Compound & Space group & System & Theory & Remark & Result & experiment \\
\hline
Ti5Cr & Cmmm, orthorhombic & (100) surface, 8.9 Å film & r²SCAN & - & DOS near EF (about ±0.2 eV) 1.327 states/eV per atom & - \\
Co2Ni2GeSi3 & Fmm2, orthorhombic & (110) surface, 4.4 Å film & HISS & doubtful: it includes the strain energy of another functional's geometry & surface energy γ 1.07 J/m² & - \\
Cu3Ag3Al2 & Pmm2 & - & r²SCAN & - & DOS near EF (about ±0.4 eV) 0.283 states/eV per atom & - \\
Zr5AlSn3 & P63/mcm & neutral Sn interstitial, 36-atom cell & r²SCAN & - & DOS near EF (about ±0.4 eV) 0.553 states/eV per atom & - \\
Zr3AlS & Cmcm, orthorhombic & neutral Zr monovacancy (V_{Zr}) (15-fold site), 30-atom cell, from the pure elements & r²SCAN & - & ΔEf 2.87 eV & - \\
TiVRuSn & F-43m, cubic & (110) surface, 4.4 Å film & GGA-PBEsol & - & magnetic moment per atom 0.47 Bohr magnetons per atom & - \\
lithium azide (LiN3) & - & - & GGA-PBEsol & - & heat of formation -0.20 eV atom⁻¹ & formation enthalpy = 10.8 kJ/mol (298 K) \\
Mg5Rh6Te & Cmmm, orthorhombic & (010) surface, 19.7 Å film & GGA-PBEsol & - & DOS near EF (about ±0.2 eV) 0.380 states/eV per atom & - \\
In4AlP4As & I-4m2, tetragonal & (100) surface, 8.3 Å film & HSE03 & - & calculated smallest direct gap 1.788 eV & - \\
IrCo14Pt & P4/mmm & neutral Ir-on-Co antisite (site 3 of 5), 32-atom cell & r²SCAN & - & DOS near EF (about ±0.4 eV) 0.858 states/eV per atom; degree of spin polarisation around EF -62.78 %; net spin magnetic moment per cell 52.35 Bohr magnetons; largest on-site spin moment 1.939 Bohr magnetons & - \\
CoPtNi6 & P-6m2, hexagonal & neutral H interstitial (H_{i}), 24-atom cell & PBEsol+DMFT & - & largest screened d-shell local moment in the paramagnetic phase 1.539 Bohr magnetons; maximum instantaneous local moment of a d shell 1.858 Bohr magnetons & - \\
Au & Im-3m & Co substituting for Au, 6.25% Co & GGA-PBEsol & - & DOS near EF (about ±0.4 eV) 0.485 states/eV per atom; degree of spin polarisation around EF -39.71 %; net spin magnetic moment per cell 1.521 Bohr magnetons; largest on-site spin moment 1.724 Bohr magnetons & - \\
CdSn2I6 & C2/m, monoclinic & sheet, 1 layer & r²SCAN+D3(BJ) & - & IP 5.89 eV & - \\
Mn3Cu3Se8 & R-3m, rhombohedral & Fe substitutional on Cu (Fe_{Cu}) (4-fold site), 1 in 6 & OFR2 & - & DOS near EF (about ±0.4 eV) 0.585 states/eV per atom; degree of spin polarisation around EF -0.18 %; net spin magnetic moment per cell 18.9 Bohr magnetons; largest on-site spin moment 2.963 Bohr magnetons & - \\
Zr5Sn3C & P63/mcm, hexagonal & neutral Sn-on-Zr antisite defect (Sn_{Zr}) (8-fold site), 36-atom cell & SOGGA11 & doubtful: the average over energy may be far from the value at the Fermi level itself, and can even change the other way & DOS near EF (about ±0.4 eV) 0.509 states/eV per atom & - \\
Zr5Te4 & I4/m, tetragonal & Mn substitutional on Zr (Mn_{Zr}) (12-fold site), 1 in 15 & MACE-MPA-0 (machine-learned potential) & - & substitution energy E_sub 1.41 eV & - \\
double perovskite MgLa2GeO6 & - & Ir substitutional on Mg (Ir_{Mg}), 1 in 4 & HSE & doubtful: it includes the strain energy of another functional's geometry & substitution energy E_sub 7.55 eV & - \\
Mg2MnIr5B2 & P4/mbm, tetragonal & Cu substitutional on Ir (Cu_{Ir}) (4-fold site), 1 in 20 & r²SCAN & not the ground state; doubtful & net spin magnetic moment per cell 14.02 Bohr magnetons & - \\
B20 RuGe & - & Pd substitutional on Ru (Pd_{Ru}), 1 in 16 & LAK & - & calculated electronic gap between occupied and empty levels 0.000 eV & - \\
Li5C9PO10 & Cm & far pair & r²SCAN & - & calculated largest gap near EF 2.016 eV; calculated electronic gap between occupied and empty levels 2.016 eV & - \\
Mg2Rh3Ge2 & R-3m, rhombohedral & - & GGA-PBEsol & - & DOS near EF (about ±0.4 eV) 0.413 states/eV per atom & - \\
Ca2Au4AgAl3 & C222, orthorhombic & Cu substitutional on Au (Cu_{Au}) (site 2 of 3), 1 in 12 & vdW-DF2 & - & DOS near EF (about ±0.4 eV) 0.420 states/eV per atom & - \\
Zr2IrZn & P21/m, monoclinic & (100) surface, 10.1 Å film & r²SCAN & - & work function 4.26 eV & - \\
SnGe8Si3 & P1, triclinic & Al substitutional on Ge (Al_{Ge}) (site 6 of 8), 1 in 16 & WC & doubtful: it includes the strain energy of another functional's geometry & substitution energy E_sub 0.41 eV & - \\
Li2TeS3 & P21/c, monoclinic & (010) surface, 5.7 Å film & GGA-PBEsol & - & surface energy γ 0.53 J/m² & - \\
vanadium oxydibromide & Immm, orthorhombic & - & PBEsol+DMFT & - & calculated electronic band gap 0.30 eV & - \\
IrCo14Ni & P4/mmm & neutral Co vacancy (site 1 of 5), 32-atom cell, from the pure elements & MACE-MPA-0 (machine-learned potential) & - & ΔEf 1.89 eV & - \\
rhombohedral barium bismuthate & - & Re substitutional on Bi (Re_{Bi}) (site 1 of 2), 1 in 6 & HSE & - & unit-cell edge length a 6.249 Å; lattice constant c 14.81 Å; avg. dopant–NN distance (6 neighbors) 1.867 Å; volumetric strain based on volume per atom 1.613 % & - \\
CaMgAl & P-62m, hexagonal & (10-10) surface, 6.8 Å film & MACE-MPA-0 (machine-learned potential) & - & surface energy γ 0.80 J/m² & - \\
cubic palladium diselenide & - & C substitutional on Se (C_{Se}), 1 in 16 & BEEF-vdW & - & DOS near EF (about ±0.4 eV) 0.571 states/eV per atom & - \\
Zr4N5 & - & (100) film, about 11 Å thick, with O for the outermost N & DFT-LDA & - & DOS near EF (about ±0.2 eV) 0.192 states/eV per atom & - \\
ScAg2Zn & P4mm, tetragonal & - & GGA-PBEsol & - & calculated electronic band gap 0.00 eV & - \\